{"compound": "monoclinic Ca6Mg3Cu10Au2Ga9", "space_group": "C2", "system": "middle pair", "method": "DFT-r2SCAN", "d_min(Au–Au) [Å]": 4.227}
{"compound": "triclinic Ca9Mg9Pd16Au2Si18", "space_group": "P1", "system": "middle pair", "method": "DFT-r2SCAN", "d_min(Au–Au) [Å]": 4.261}
{"compound": "Y7AuO12", "space_group": "P1", "system": "middle pair", "method": "DFT-HSE06", "d_min(Au–Au) [Å]": 4.003}
{"compound": "monoclinic Mg7AuC12", "space_group": "Cm", "system": "far pair", "method": "DFT-r2SCAN", "d_min(Au–Au) [Å]": 4.840}
{"compound": "triclinic Ag9AuSn4", "space_group": "P-1", "system": "close pair", "method": "DFT-r2SCAN", "d_min(Au–Au) [Å]": 2.980}
{"compound": "monoclinic Ir13AuRh2", "space_group": "Cm", "system": "close pair", "method": "DFT-r2SCAN", "d_min(Au–Au) [Å]": 2.746}
{"compound": "Zn4AuP7", "space_group": "P1", "system": "close pair", "method": "DFT-r2SCAN", "d_min(Au–Au) [Å]": 2.912}